BaOsRuO6 (P312)
functional: MACE-MPA-0 (machine-learned potential)
lowest zone-center optical phonon frequency (negative if imaginary): 72.05 cm⁻¹

In2GaTeSe2 (P3m1), +0.8% uniaxial strain along [11-20]
functional: HSE06+D3(BJ)
calculated band gap: 0.8 eV

cubic double perovskite Sr2AlNbO6
functional: GGA-PBEsol
compression modulus: 181 GPa

InScO2 (R-3m)
functional: DFT-LDA
atomic volume: 15 Å3/atom

C15b MgCu4Sn
functional: r²SCAN
lowest zone-center optical phonon frequency (negative if imaginary): 78.56 cm⁻¹

ordered Ga0.5Al0.5As (P3m1), +0.5% biaxial strain in the (0001) plane
functional: PBEsol+D3(BJ)
E_strained − E_unstrained: 0.571 meV/atom
average in-plane stress (tensile positive): 0.842 GPa

Li4CuNI2 (Immm)
functional: DD-r2SCANH
calculated band gap: 3.2 eV

LaInF6 (R-3)
functional: r²SCAN
E_form: -3.6 eV/atom